Simulation summary

crystal; space group; case; theory; remark; result
Y3Sc3FeSb2; Amm2, no. 38; -; r²SCAN; -; electronic DOS in a window of about ±0.2 eV centered on the Fermi energy 0.927 states/eV per atom
LaNi2Si2; I4/mmm, no. 139; -; PBE; -; electronic DOS in a window of about ±0.2 eV centered on the Fermi energy 0.753 states/eV per atom
Nb2VRe; P2/m, no. 10; uniaxial ε_[010] = +2%, ε⊥ = 0; rev-vdW-DF2; -; "electronic DOS in a window of about ±0.2 eV centered on the Fermi energy 0.783 states/eV per atom; ⟨vF⟩ 4.855 10⁵ m/s"
TaMo; R-3m, no. 166; +3% (0001) biaxial strain; rev-vdW-DF2; -; "electronic DOS in a window of about ±0.2 eV centered on the Fermi energy 0.807 states/eV per atom; avg. in-plane stress (+ = tension) 9.553 GPa"
MnP-type NiGe; -; -0.75% axial strain in the [100] direction; PBE; -; "electronic DOS in a window of about ±0.2 eV centered on the Fermi energy 0.325 states/eV per atom; strain energy 0.431 meV atom⁻¹; uniaxial stress σ (positive in tension) -1.081 GPa"
CuTiN2; P6_3/mmc, no. 194; -; PBEsol; doubtful; electronic DOS in a window of about ±0.2 eV centered on the Fermi energy 0.721 states/eV per atom
Fe2Co4PbSi; R-3m; +1% biaxial strain in the (0001) plane; PBE; -; "electronic DOS in a window of about ±0.2 eV centered on the Fermi energy 0.659 states/eV per atom; spin polarisation in the vicinity of the Fermi level -30.51 %; maximum spin magnetic moment on a single atom 2.762 μB; strain energy 1.923 meV atom⁻¹; avg. in-plane stress (+ = tension) 2.361 GPa"
Mg4Ag3Au; Im-3m, no. 229; -1.5% (001) biaxial strain; PBEsol; -; electronic DOS in a window of about ±0.2 eV centered on the Fermi energy 0.286 states/eV per atom
YRu2P2; I4/mmm, no. 139; -2% axial strain in the [001] direction; PBEsol; -; "electronic DOS in a window of about ±0.2 eV centered on the Fermi energy 0.363 states/eV per atom; strain energy 4.773 meV atom⁻¹; uniaxial stress σ (positive in tension) -5.154 GPa"
Ti3S2; R32, no. 155; -; LDA; doubtful; electronic DOS in a window of about ±0.2 eV centered on the Fermi energy 0.532 states/eV per atom
PdAu3Sn; P3m1, no. 156; -2.25% (0001) biaxial strain; PBE; -; "electronic DOS in a window of about ±0.2 eV centered on the Fermi energy 0.444 states/eV per atom; strain energy 8.208 meV atom⁻¹; avg. in-plane stress (+ = tension) -2.835 GPa"
hcp Mg; P63/mmc; started as hcp; TPSS; -; electronic DOS in a window of about ±0.2 eV centered on the Fermi energy 0.417 states/eV per atom
Nb2GaC MAX phase; P63/mmc; on the lattice of Nb2AlC; LDA; -; electronic DOS in a window of about ±0.2 eV centered on the Fermi energy 0.440 states/eV per atom
TiB; Pnma; +1% biaxial strain in the (001) plane, other dimensions held; PBE+rVV10L; -; electronic DOS in a window of about ±0.2 eV centered on the Fermi energy 0.496 states/eV per atom
Ir3Cd3AlAs; Pmm2, no. 25; -; r2SCAN+rVV10; -; electronic DOS in a window of about ±0.2 eV centered on the Fermi energy 0.485 states/eV per atom
CoAl7; Pmmm; +1% biaxial strain in the (001) plane; LDA; -; "electronic DOS in a window of about ±0.2 eV centered on the Fermi energy 0.344 states/eV per atom; strain energy 1.764 meV atom⁻¹; avg. in-plane stress (+ = tension) 2.018 GPa"
MoRh; P4/mmm, no. 123; -; PBEsol; -; "electronic DOS in a window of about ±0.2 eV centered on the Fermi energy 0.512 states/eV per atom; ⟨vF⟩ 7.319 10⁵ m/s; isotropic shear modulus μ (Hill approximation) 160.4 GPa; Hill Young's modulus EH 408.0 GPa; Hill-averaged Poisson ratio 0.272; longitudinal sound speed in the polycrystalline material 6.648 km/s"
Rh6PbGe; P-6m2; -; PBE; -; electronic DOS in a window of about ±0.2 eV centered on the Fermi energy 0.860 states/eV per atom
InAlP2; R-3m; -; LDA; -; "electronic DOS in a window of about ±0.2 eV centered on the Fermi energy 0.480 states/eV per atom; ⟨vF⟩ 5.949 10⁵ m/s"
Ti2TaAl3; P4/mmm, no. 123; -; PBE; -; electronic DOS in a window of about ±0.2 eV centered on the Fermi energy 0.685 states/eV per atom
Ti2W2Cu; Cm, no. 8; +2% axial strain in the [010] direction; LDA; -; electronic DOS in a window of about ±0.2 eV centered on the Fermi energy 1.006 states/eV per atom
CdCu2; I4/mmm, no. 139; -; PBEsol; -; electronic DOS in a window of about ±0.2 eV centered on the Fermi energy 0.295 states/eV per atom
TiTaNbC3; I4mm, no. 107; -1.6% (001) biaxial strain; r²SCAN; -; "electronic DOS in a window of about ±0.2 eV centered on the Fermi energy 0.315 states/eV per atom; strain energy 13.79 meV atom⁻¹; avg. in-plane stress (+ = tension) -12.74 GPa"
YRu2Si2; I4/mmm, no. 139; P = 8 GPa; RPBE; -; electronic DOS in a window of about ±0.2 eV centered on the Fermi energy 0.526 states/eV per atom
MoCo4Ni3; P-4m2, no. 115; -; PBE; -; "electronic DOS in a window of about ±0.2 eV centered on the Fermi energy 1.090 states/eV per atom; spin polarisation in the vicinity of the Fermi level -68.34 %; maximum spin magnetic moment on a single atom 1.876 μB"
rock-salt CuO; -; -; PBE; -; "electronic DOS in a window of about ±0.2 eV centered on the Fermi energy 0.766 states/eV per atom; ⟨vF⟩ 4.485 10⁵ m/s"
Sr2ZrRuO6; I4/m, no. 87; -; r²SCAN; -; "electronic DOS in a window of about ±0.2 eV centered on the Fermi energy 0.277 states/eV per atom; spin polarisation in the vicinity of the Fermi level -100 %; maximum spin magnetic moment on a single atom 1.462 μB"
NbWO4; I-4m2, no. 119; +1.6% (001) biaxial strain; PBE; -; "electronic DOS in a window of about ±0.2 eV centered on the Fermi energy 0.269 states/eV per atom; strain energy 12.64 meV atom⁻¹; avg. in-plane stress (+ = tension) 10.94 GPa"
IrMoO5; Amm2, no. 38; -1.6% (001) biaxial strain; PBEsol; -; "electronic DOS in a window of about ±0.2 eV centered on the Fermi energy 0.259 states/eV per atom; strain energy 13.20 meV atom⁻¹; avg. in-plane stress (+ = tension) -10.09 GPa"
TiTaO4; Cmmm, no. 65; -; PBEsol; -; "electronic DOS in a window of about ±0.2 eV centered on the Fermi energy 0.539 states/eV per atom; spin polarisation in the vicinity of the Fermi level 37.71 %; maximum spin magnetic moment on a single atom 0.350 μB"
TaInS2; P6_3/mmc, no. 194; -; r²SCAN; -; electronic DOS in a window of about ±0.2 eV centered on the Fermi energy 0.374 states/eV per atom
Pt3Ag; Pm-3m, no. 221; in the unit cell of Pt3Sn; revPBE; -; "electronic DOS in a window of about ±0.2 eV centered on the Fermi energy 0.991 states/eV per atom; ⟨vF⟩ 3.979 10⁵ m/s"